## an O vacancy with added N near the interface of amorphous Al2O3 on amorphous InGaZn4O7, 1.9 Å into the amorphous Al2O3 from interface 1
HSE06 results
remark: one site in one model; a lower structure may be missing; includes a wider rearrangement of the stack; not checked against measurements
reaction energy for defect passivation using N$_2$ molecules as source or sink of atoms, Fermi level at the middle of the amorphous InGaZn$_4$O$_7$ band gap (exothermic negative): 2.51 eV
reaction energy of passivation by NH$_3$ with release of 3/2 H$_2$, Fermi level at midgap of amorphous InGaZn$_4$O$_7$ (negative = exothermic): 3.62 eV

## heavily doped InAs (F-43m) with 3.12% substitution of As by Si ([Si] = 5.6×10²⁰ cm⁻³), periodic doping, neutral charge state, lattice vectors held at pristine r2SCAN+rVV10 values, SOC off
LAK on r2SCAN geometries results
remark: not checked against measurements
hole–dopant coupling strength (RMS matrix element × cell volume, Δk = 0.52 Å⁻¹, 0.24 eV from the VBM): 72 eV Å³